Simulation summary

We ran r²SCAN on YCu₃Si₂ [Cmmm] and found that its density of electronic states g(E) within roughly 0.2 eV on either side of the Fermi level is 0.278 states/eV per atom, its isotropically averaged Drude plasma energy is 5.113 eV and its mean ρ0 × λ over crystal directions is 14.64 10⁻¹⁶ Ω m².
When anti-CdI2-type Ti2O [P-3m1] (+3% shear strain between [11-20] and [1-100]) is calculated with HSE, the density of electronic states g(E) within roughly 0.2 eV on either side of the Fermi level is 0.248 states/eV per atom, the mean carrier speed at the Fermi energy is 5.245 10⁵ m/s, the E_strained − E_unstrained is 4.327 meV atom⁻¹ and the shear component of the stress tensor is 4.015 GPa.